Formula; Functional; Remark; Result
amorphous C53H40Si7 at 2.168 g/cm³; r2SCAN+rVV10; a learned potential made the glass; "modulus of elasticity in tension 184 GPa; average bond length 1.617 Å; ΔE_form 0.203 eV/atom; hydrostatic pressure P 10 GPa"
glassy Hf0.54Zr0.33Al0.13Ox; r2SCAN with HSE06's shift; a learned potential made the glass; "calculated Tauc gap energy ET 5.28 eV; refractive index at a wavelength of 633 nm 2.088"
glassy Ta0.41Zn0.24Ti0.23W0.12Ox; r2SCAN with HSE06's shift; a learned potential made the glass; "calculated Tauc gap energy ET 4.23 eV; refractive index at a wavelength of 633 nm 2.114"
glassy Y0.75Ti0.16Zr0.09Ox; r2SCAN+rVV10; a learned potential made the glass; "ρ 5.127 g/cc; modulus of elasticity in tension 125 GPa; average cation coordination 6.35; average bond length 2.240 Å; ΔE_form -3.76 eV/atom"
glassy In0.72Mg0.28Ox; r²SCAN; a learned potential made the glass; dielectric constant κ (static) 14.7
amorphous Fe64Co18B10Ta8; r²SCAN; a learned potential made the glass; "ρ 8.861 g/cc; CN_avg 12.5; average bond length 2.552 Å; ΔE_form 0.0682 eV/atom"
glassy Hf0.46Ta0.27Y0.16La0.11Ox; r2SCAN+rVV10; a learned potential made the glass; "ρ 8.074 g/cc; modulus of elasticity in tension 117 GPa; average cation coordination 6.38; average bond length 2.158 Å; ΔE_form -3.57 eV/atom"
glassy Si:H (34 at.% H, ρ = 2.067 g/cm³); r²SCAN; a learned potential made the glass; dielectric constant κ (static) 12.5
glassy Ge–As–Te–Se (32 at.% Ge, 18 at.% As, 28 at.% Te and 22 at.% Se); r2SCAN with HSE06's shift; "a learned potential made the glass; this method failed a lab check: Tauc gap, between like materials"; calculated Tauc gap energy ET 0.694 eV
amorphous Sn33Zn30Al23Hf14 oxide; r²SCAN; a learned potential made the glass; dielectric constant κ (static) 14.0
amorphous B45C38H17 at 2.262 g/cm³; r2SCAN+rVV10; a learned potential made the glass; "modulus of elasticity in tension 263 GPa; CN_avg 4.31; average bond length 1.647 Å; ΔE_form 0.279 eV/atom; hydrostatic pressure P 3.0 GPa"
glassy In0.57Zn0.29Al0.14Ox; r2SCAN with HSE06's shift; a learned potential made the glass; refractive index at a wavelength of 633 nm 2.057
glassy Al-Si-Zr-O-N (cation ratio Al:Si:Zr = 80:12:8, N/(N+O) = 0.39); r2SCAN with HSE06's shift; a learned potential made the glass; "calculated Tauc gap energy ET 3.97 eV; refractive index at a wavelength of 633 nm 1.905"
glassy zinc indium tin oxide (Zn0.45In0.34Sn0.21O1.38); r2SCAN with HSE06's shift; a learned potential made the glass; refractive index at a wavelength of 633 nm 2.105
glassy Hf-Mg-Al-O-N (cation ratio Hf:Mg:Al = 74:19:7, N/(N+O) = 0.48); r2SCAN with HSE06's shift; a learned potential made the glass; "calculated Tauc gap energy ET 3.44 eV; refractive index at a wavelength of 633 nm 2.355"
glassy Si0.71Al0.29Ox; r²SCAN; a learned potential made the glass; dielectric constant κ (static) 4.61